Calculated properties

compound	space group	system	theory	remark	result
BeZnGe₂P₂As₂	P1	-	PBEsol	doubtful	average electron effective mass 0.41 m0
CsH₂I	Pmmn	-	r²SCAN	without LO-TO splitting	maximum zone-center phonon frequency (no LO-TO splitting) 4346 1/cm
In₂Ga₅P₆Sb	R3m	cell parameters taken from In₂Ga₅As₆Sb	r²SCAN	-	mean nearest-neighbor separation 2.467 Å; avg. NN distance at the P site (4 neighbors) 2.516 Å
NaBiHf₂O₆	Imm2	under uniaxial strain of -1% in the [001] direction	PBEsol	-	E_strain 0.744 meV per atom; uniaxial stress (tension positive) -1.825 GPa
BaAuZn₂Sn	I4mm	-	HSE06	-	mean density of states in a window of roughly ±0.2 eV centred on E_F 0.326 states/eV per atom; Hill shear modulus 26.46 GPa; Hill Young's modulus E_H 68.38 GPa; C11 102.9 GPa; C12 15.13 GPa; C13 44.21 GPa
Pt₃SiGe₄	R3m	-	HLE17	-	mean density of states in a window of roughly ±0.2 eV centred on E_F 0.395 states/eV per atom
W₅Ti₃	P-4m2	-	r²SCAN	doubtful	mean density of states in a window of roughly ±0.2 eV centred on E_F 0.998 states/eV per atom
ZnTeO4	P2/c	+3.6% biaxial strain in the (010) plane, other dimensions held	r²SCAN	-	E_strain 30.80 meV per atom; average in-plane normal stress (+ tensile, − compressive) 11.20 GPa
orthorhombic magnesium silicon nitride	-	under uniaxial strain of -1.2% in the [100] direction	PBEsol	-	lowest optical-branch frequency at the BZ center (negative for an imaginary mode) 211.7 1/cm; mean electronic dielectric constant ε_∞ 4.418; n_∞ (orientational average) 2.102
Ag₅In	P-62m	-	optB88-vdW	-	mean density of states in a window of roughly ±0.2 eV centred on E_F 0.281 states/eV per atom
Ba₄O₃	P-43m	+1.2% (111) biaxial strain	MACE-MPA-0 (machine-learned potential)	-	E_strain 1.223 meV per atom; average in-plane normal stress (+ tensile, − compressive) 0.481 GPa
Cd₂GeSiAs₃P	P1	-	r²SCAN	-	ρ_calc 5.055 g/cm³; mean nearest-neighbor separation 2.389 Å; unit cell dimension a 5.874 Å; cell length b 5.913 Å; lattice constant c 6.874 Å; average distance d_avg from P to the 4 nearest atoms 2.440 Å